Computed values

ZnB2CrO6 [R-3], O_{i}⁰, cell size N_atoms = 40 by DFT-r2SCAN => largest shift of a host atom 0.871 Å
Co2Si(110) surface [Pnma], 8.8 Å thick film by DFT-HSE06 (remark: doubtful: it includes the strain energy of another functional's geometry) => surface energy 1.6 J/m2